DFT results

r²SCAN+U run on huntite-type LaFe₃B₄O₁₂(01-12) finished: OH adsorption energy = 1.17 eV